[r²SCAN+rVV10] Cmcm TaB(001) on Fm-3m GeTe(100): shortest distance across = 2.08 Å, interface dipole = -0.763 eV
[r²SCAN+rVV10] YGe3(010)/Ru2B3(10-12): shortest distance across = 2.08 Å
[r²SCAN+rVV10] Zr5Al3C(10-10)/InP(110): shortest distance across = 2.44 Å, interface dipole = 0.330 eV
[r²SCAN+rVV10] Au(110)/BaMg2P2(10-11), fit 3: shortest distance across = 2.44 Å, interface dipole = 2.22 eV
[r²SCAN+rVV10] HoTe(100)/BaTiF6(11-20): shortest distance across = 2.16 Å, interface dipole = -1.33 eV
[r²SCAN+rVV10] TmAu(110)/ZnGeN2(010): shortest distance across = 2.14 Å, interface dipole = -1.69 eV
[r²SCAN+rVV10] Pd(111)/Cr2O3(0001): shortest distance across = 2.43 Å, interface dipole = 1.21 eV
[r²SCAN+rVV10] Fm-3m Al(111) on P63/mmc MoSe2(0001): shortest distance across = 3.14 Å, interface dipole = -0.353 eV